Calculated properties

r2SCAN+rVV10 predicts that one CO2 molecule in SiO2 glass (saddle point at a single cell's diffusion bottleneck, in an Si9O9 ring, centered 2.19 Å from the closest atom of the guest-free glass, closest contact d(C–O) = 2.53 Å) (remark: a learned potential made the glass) has a 7th highest harmonic eigenfrequency of the guest with the glass immobilised of 190 cm⁻¹ and a 8th highest harmonic eigenfrequency of the guest with the glass immobilised of 100 cm⁻¹.